Simulation summary

PBEsol run on ZrMo2N3 (space group P63/mcm) finished: density of states within about 0.4 eV of the Fermi level = 0.451 states/eV per atom, shear modulus (Hill average) = 179.8 GPa, Young's modulus (Hill average) = 456.2 GPa, elastic constant C11 = 485.6 GPa, elastic constant C12 = 250.4 GPa, elastic constant C13 = 189.1 GPa